Compound  Functional  ΔE vs. initial structure [eV]
Si: silicon with 1 B and 1 F added, and 3 Si removed, in charge state −1, structure 76610e  Ours   (PBEsol)  -0.56
HfO2: monoclinic HfO2 with 2 N and 1 O added, structure f2ef5c  Ours   (PBEsol)  -0.50